Calculated properties

crystal, symmetry, system, functional, result
LaCsSeTe, "R3m, No. 160", -, HSE06, "elastic stiffness c33 49.60 GPa; elastic stiffness c44 16.59 GPa; isotropic Poisson ratio (VRH) 0.261; speed of sound (longitudinal, polycrystalline) 3.187 km s⁻¹; polycrystalline shear wave velocity 1.813 km s⁻¹; Debye temperature from elastic constants 175.7 K"
CH4N2S, P4/nmm, -, r2SCAN+D3(BJ), elastic stiffness c33 57.27 GPa; elastic stiffness c44 5.94 GPa; isotropic Poisson ratio (VRH) 0.334
La2In2Ge2O, "I4/mmm, No. 139", -, r2SCAN, "elastic stiffness c33 153.9 GPa; elastic stiffness c44 24.47 GPa; isotropic Poisson ratio (VRH) 0.268; speed of sound (longitudinal, polycrystalline) 4.109 km s⁻¹; polycrystalline shear wave velocity 2.312 km s⁻¹; Debye temperature from elastic constants 266.4 K"
Ti6C, "P-31m, No. 162", -, PBEsol, "elastic stiffness c33 237.1 GPa; elastic stiffness c44 63.09 GPa; isotropic Poisson ratio (VRH) 0.275; speed of sound (longitudinal, polycrystalline) 6.970 km s⁻¹; polycrystalline shear wave velocity 3.881 km s⁻¹; Debye temperature from elastic constants 517.8 K"
PtRu8, I4/mmm, -, PBEsol, "elastic stiffness c33 538.2 GPa; elastic stiffness c44 264.6 GPa; isotropic Poisson ratio (VRH) 0.241; speed of sound (longitudinal, polycrystalline) 6.710 km s⁻¹; polycrystalline shear wave velocity 3.917 km s⁻¹; Debye temperature from elastic constants 542.7 K"
Sc4InSnC2, "P-6m2, No. 187", on the lattice of Ti4InSnC2, r2SCAN, "elastic stiffness c33 391.8 GPa; elastic stiffness c44 107.7 GPa; isotropic Poisson ratio (VRH) 0.303; speed of sound (longitudinal, polycrystalline) 7.428 km s⁻¹; polycrystalline shear wave velocity 3.952 km s⁻¹; Debye temperature from elastic constants 533.7 K"
Sc4PtCu2Ga, "R-3m, No. 166", -, PBEsol, "elastic stiffness c33 193.0 GPa; elastic stiffness c44 42.00 GPa; isotropic Poisson ratio (VRH) 0.317; speed of sound (longitudinal, polycrystalline) 4.912 km s⁻¹; polycrystalline shear wave velocity 2.543 km s⁻¹; Debye temperature from elastic constants 328.6 K"
Sc5IrGa2, "I4/mmm, No. 139", on the lattice of Ti5IrGa2, r2SCAN, "elastic stiffness c33 189.1 GPa; elastic stiffness c44 94.26 GPa; isotropic Poisson ratio (VRH) 0.401; speed of sound (longitudinal, polycrystalline) 5.726 km s⁻¹; polycrystalline shear wave velocity 2.326 km s⁻¹; Debye temperature from elastic constants 314.7 K"
LaHAt2, "R3m, No. 160", -, rev-vdW-DF2, elastic stiffness c33 30.13 GPa; elastic stiffness c44 6.95 GPa; isotropic Poisson ratio (VRH) 0.246
Zr6RuRh, "I4/mmm, No. 139", -, HSE06, "elastic stiffness c33 174.9 GPa; elastic stiffness c44 69.31 GPa; isotropic Poisson ratio (VRH) 0.299; speed of sound (longitudinal, polycrystalline) 5.135 km s⁻¹; polycrystalline shear wave velocity 2.749 km s⁻¹; Debye temperature from elastic constants 336.4 K"
HgB2C8N8, P-3m1, on the lattice of ZnB2C8N8, r2SCAN+D3(BJ), elastic stiffness c33 54.24 GPa; elastic stiffness c44 9.80 GPa; isotropic Poisson ratio (VRH) 0.419
TaMoN, "P4/nmm, No. 129", -, BEEF-vdW, "elastic stiffness c33 486.3 GPa; elastic stiffness c44 141.8 GPa; isotropic Poisson ratio (VRH) 0.262; speed of sound (longitudinal, polycrystalline) 6.376 km s⁻¹; polycrystalline shear wave velocity 3.624 km s⁻¹; Debye temperature from elastic constants 516.0 K"
ordered Al0.2Sc0.8N, "I4/m, No. 87", -, PBEsol, "elastic stiffness c33 408.0 GPa; elastic stiffness c44 175.1 GPa; isotropic Poisson ratio (VRH) 0.203; speed of sound (longitudinal, polycrystalline) 10.02 km s⁻¹; polycrystalline shear wave velocity 6.119 km s⁻¹; Debye temperature from elastic constants 913.3 K"
TaTi5Pt2, P-4m2, -, PBEsol, "elastic stiffness c33 336.6 GPa; elastic stiffness c44 68.83 GPa; isotropic Poisson ratio (VRH) 0.307; speed of sound (longitudinal, polycrystalline) 5.240 km s⁻¹; polycrystalline shear wave velocity 2.765 km s⁻¹; Debye temperature from elastic constants 367.6 K"
Cu2SnSiP4, I-4, -, PBEsol, elastic stiffness c33 122.3 GPa; elastic stiffness c44 31.49 GPa; isotropic Poisson ratio (VRH) 0.395
La3Pt7Pd2, "R-3m, No. 166", -, PBEsol, "elastic stiffness c33 263.1 GPa; elastic stiffness c44 48.15 GPa; isotropic Poisson ratio (VRH) 0.344; speed of sound (longitudinal, polycrystalline) 4.123 km s⁻¹; polycrystalline shear wave velocity 2.011 km s⁻¹; Debye temperature from elastic constants 253.0 K"